1. RbAgPbF₆ in P312: r²SCAN+SOC average electron effective mass 0.97 m₀
2. LuTi₂TaO₈ in I-4m2: r2SCAN average electron effective mass 1.08 m₀
3. BaLaAuO₄ in I4mm: PBEsol atomic volume 15.7 Å^3/atom
4. Ga3AlAs2Sb2 in Pmm2, -0.8% biaxial strain in the (100) plane: TM atomic volume 25.2 Å^3/atom
5. ZrO₂ in P4₂/nmc: r2SCAN unit-cell parameter a 3.603 Å, lattice constant c 5.225 Å, density 6.032 g/cm³, average nearest-neighbour interatomic distance 2.077 Å, shortest O–X distance (X in the first shell) 2.077 Å, longest O–neighbour distance in the first coordination sphere 2.077 Å [experiment: a = 5.11 Å (tetragonal, face-centred fluorite-type cell), density 6.1 g/cm³ (tetragonal, high-temperature form)]
6. Zn3AsI3 in Pm: PBEsol atomic volume 30.2 Å^3/atom
7. Hf₂SiAsTe₂ in P-4m2: r²SCAN+D3(BJ) atomic volume 22.7 Å^3/atom
8. Lu₂ZrP₃ in I4/mmm: HISS atomic volume 19.9 Å^3/atom